According to r²SCAN+rVV10, the band of the bend of OH bonded to two Hf (the higher in wavenumber of 2 such; 2 modes per cell) at the reacting site before the step O-H* + SiMe3(NMe2) → O-SiMe3* + HNMe2 on hydroxylated monoclinic HfO2(-111), with 2.3 terminal OH and 2.3 bridging OH per nm² (1.3 nm² cell) (remark: such values missed their lab check in r2SCAN+rVV10) has a harmonic vibrational frequency (intensity-weighted average) of 1084 1/cm and a harmonic frequency of the deuterated isotopologue (D replacing H) of 786 1/cm. According to HSE06, oxygen vacancy in amorphous indium–gallium oxide (In:Ga atomic ratio 1:5) (structure 6, 180 atoms per cell) (remark: a learned potential made the glass; not checked against measurements; the RPA puts such levels lower in energy; corrected for the glass's own relaxation) has a (+2/0) charge transition level below the conduction band minimum, between the most stable site of each charge state of 0.22 eV. According to PBEsol, the O_{i} defect in ScAl in Pm-3m (remark: not checked against measurements) has a ΔEf relative to the most stable O site (Sc-rich limit set by E_f = 0 for a native defect) of 0.00 eV, a ΔEf relative to the most stable O site (Al-rich limit set by E_f = 0 for a native defect) of 0.00 eV and a defect formation energy relative to the lowest-energy O site, with chemical potentials halfway between their extremes of 0.00 eV. At the a mean-field microkinetic model on r²SCAN+rVV10//rev-vdW-DF2 (worse than guessing on published processes) level, thermal atomic layer deposition of iridium on the Ir(111) surface from Ir(EtCp)(chd) followed by CH3CH2I and then H2 (doses: 10 Pa for 2 s then 100 Pa for 10 s then 100 Pa for 10 s, with 5 s purges, chd: 1,3-cyclohexadiene) (remark: this model missed its lab check; the model has no sink for the precursor's carbon, so any that stays limits growth; no sign that the precursor is stable) shows an upper temperature limit of the ALD window (scanned from 50 to 400 °C) of 400 °C. At the rev-vdW-DF2 level, Si-terminated TiSi(210) (unit cell with b < c < a) with an adsorbed layer of NH3 (simulation cell of 0.97 nm² in the surface plane) shows a Φ at 1.0 adsorbates per nm² of 3.73 eV, a Δq_Bader per adsorbate (mean, negative for electron gain) at 1.0 nm⁻² of 0.05 e, a Φ at 2.1 adsorbates per nm² of 3.06 eV, a Δq_Bader per adsorbate (mean, negative for electron gain) at 2.1 nm⁻² of 0.02 e, a Φ at 3.1 adsorbates per nm² of 2.55 eV and a Δq_Bader per adsorbate (mean, negative for electron gain) at 3.1 nm⁻² of 0.00 e. According to r²SCAN-D4//PBE0-D3(BJ), the gas-phase reaction Sb(NHtBu)3 → Sb(NH2)(NHtBu)2 + Me2C=CH2 (remark: not checked against measurements) has a molar enthalpy of reaction, Δ_rH_m, at 298 K of 58.6 kJ mol⁻¹. At the HSE06-D3(BJ) on r²SCAN+rVV10 geometries level, a 4-layer stack of WS2 in AbA CaC BcB CbC stacking (sites lettered from the bottom, anions in capitals) (remark: not checked against measurements) shows an out-of-plane potential difference (top minus bottom, in vacuum) of 97.8 mV and an OOP 2D polarization (positive when pointing up) of 0.866 pC/m. At the r²SCAN+rVV10 level, the band of the Si-H stretch of SiH bonded to three Si (5 modes per cell) at the reacting site before the step Si-H* + MoCl5 → Si-MoCl4* + HCl on dimerized Si(100) slab (2×1 reconstruction, one terminal H per dimer atom) (lateral cell size 1.2 nm²) (remark: not checked against measurements; this method's intensities are noisy on Si and Ge, and weak ones by twofold or more) shows an IR intensity per cell with the field normal to the surface of 86 km/mol.